DFT results

Compound & Symmetry & System & Method & Remark & Result \\
\hline
rhombohedral Ba$_2$SeTe & R$\bar{3}$m & - & DFT (LDA) & - & computed smallest direct gap 1.761 eV \\
orthorhombic InGaB$_2$N$_4$ & Amm2 & - & HSE06+BSE & - & refractive index at 589 nm with excitons 2.514 \\
orthorhombic WPdPt & Cmcm & +3.6% biaxial strain in the (100) plane & DFT-r2SCAN & - & density of states within about 0.2 eV of the Fermi level 0.604 states/eV per atom; energy relative to the unstrained cell 64.78 meV/atom; mean in-plane stress, positive in tension 18.03 GPa \\
monoclinic BaAgI$_2$Br & C2 & - & vdW-DF3-opt2 & doubtful: it includes the strain energy of another functional's geometry & formation energy -1.51 eV/atom \\
LiBaP & Cmcm & - & PET-OMAD-S (machine-learned potential) & - & volume 24.8 Å³/atom \\
trigonal Sc$_3$PtZn$_2$ & P$\bar{3}$m1 & - & DFT-r2SCAN & - & volume 18.1 Å³/atom \\
rhombohedral Y$_2$InC & R$\bar{3}$m & - & DFT-PBEsol & - & lowest optical phonon at the zone centre (negative if imaginary) 67.77 cm⁻¹; resistivity from phonons at 300 K (in the basal plane) 42.69 μΩ cm; resistivity from phonons at 300 K (along c) 99.72 μΩ cm; electron-phonon coupling constant λ 0.434; electrons' mean free path at 300 K 4.375 nm \\
SnGeSeTe & P21/m & -1% uniaxial strain along [010] & optB88-vdW & - & energy relative to the unstrained cell 0.396 meV/atom; uniaxial stress, positive in tension -0.434 GPa \\